Simulation summary

With MS2, we obtain for the (100) surface of orthorhombic sodium tantalate (NaTaO3) (space group Cmcm, #63) (film 3.6 angstroms in thickness) a CBM depth below vacuum of 3.48 eV.

Calculations on the (100) surface of tetragonal In2GaSb3 (indium gallium antimonide) (space group I-4m2, #119) (film 4.6 angstroms in thickness) with HSE06 yield a CBM depth below vacuum of 3.85 eV.

Calculations on a 2D sheet of monoclinic ordered In0.25Ga0.75Se (space group Cm, #8) (2-layer) with PBE+D3 (remark: doubtful) yield a CBM depth below vacuum of 4.28 eV.

Calculations on the (001) surface of baddeleyite (zirconia) (film 8.0 angstroms in thickness) with PBE yield a CBM depth below vacuum of 3.21 eV. In the lab, ZrO2 (phase not stated) shows an electron affinity of 2.5 eV.

Calculations on the (110) surface of vacancy-ordered double perovskite cesium hexabromoplatinate (film 15.0 angstroms in thickness) with LAK yield a CBM depth below vacuum of 5.02 eV.

With PBEsol+D3(BJ), we obtain for the (100) surface of orthorhombic Cd2ZnS2Se (space group Imm2, #44) (film 8.1 angstroms in thickness) a CBM depth below vacuum of 4.20 eV.

With r²SCAN, we obtain for the (100) surface of orthorhombic GaB2As3 (space group Imm2, #44) (film 3.6 angstroms in thickness) a CBM depth below vacuum of 3.85 eV.

Calculations on the (11-20) surface of trigonal Ga3As2Sb (space group P3m1, #156) (film 6.2 angstroms in thickness) with HSEsol yield a CBM depth below vacuum of 4.66 eV.

Calculations on a 2D sheet of trigonal platinum disulfide (PtS2) (space group P-3m1, #164) (1-layer-thick film) with LDA yield a CBM depth below vacuum of 4.50 eV.

Calculations on a sheet of BN with rVV10 yield a CBM depth below vacuum of 1.40 eV.

Calculations on a 2D sheet of monoclinic PbGeO2 (space group Pc, #7) (1-layer-thick film) with HSE06@PBE yield a CBM depth below vacuum of 2.06 eV.

With r²SCAN+D4, we obtain for the (110) surface of cubic magnesium oxide (MgO) (space group Fm-3m, #225) (film 9.0 angstroms in thickness) a CBM depth below vacuum of 2.15 eV. In the lab, MgO (Fm-3m) shows an electron affinity of 0.85 eV.

With HSE06@PBE, we obtain for a 2D sheet of monoclinic Ga4TeSe2S (space group P2/m, #10) (1-layer-thick film) (remark: doubtful) a CBM depth below vacuum of 3.82 eV.

Calculations on the (11-20) surface of trigonal Al3As2Sb (space group P3m1, #156) (film 6.2 angstroms in thickness) with PBE yield a CBM depth below vacuum of 5.02 eV.

Calculations on a sheet of GeSe2 with PBE yield a CBM depth below vacuum of 4.36 eV.

With PBE+D3(BJ), we obtain for a 2D sheet of monoclinic WMoSe3Te (space group C2/m, #12) (2-layer) a CBM depth below vacuum of 3.60 eV.

Calculations on the (110) surface of β-silicon carbide (H-terminated 6.2 Å slab) with LDA yield a CBM depth below vacuum of 2.93 eV.

Calculations on a 2D sheet of monoclinic Bi3SbTe6 (space group Pm, #6) (3-layer) with PBE+D3(BJ) (remark: doubtful) yield a CBM depth below vacuum of 4.47 eV.

Calculations on the (100) surface of Al3PAs2 (space group I-4m2) (3.9 Å film) with LDA yield a CBM depth below vacuum of 3.98 eV.

With PBE, we obtain for the (110) surface of rock-salt lead sulfide (film 12.5 angstroms in thickness) a CBM depth below vacuum of 3.38 eV. In the lab, PbS (Fm-3m) shows an electron affinity of 4.6 eV (300 K).

Calculations on the (11-20) surface of trigonal Zn4SSe2Te (space group P3m1, #156) (film 10.0 angstroms in thickness) with WC yield a CBM depth below vacuum of 3.69 eV.

With HSE06, we obtain for the (100) surface of PbSnS2 (space group C2/m) (8.2 Å film) a CBM depth below vacuum of 3.35 eV.

Calculations on the (110) surface of chalcopyrite silver gallium telluride (film 6.7 angstroms in thickness) with HSE06@PBE yield a CBM depth below vacuum of 4.29 eV.

With PBEsol, we obtain for the (11-20) surface of rhombohedral Al2CTe (space group R3m, #160) (film 9.0 angstroms in thickness) a CBM depth below vacuum of 4.03 eV.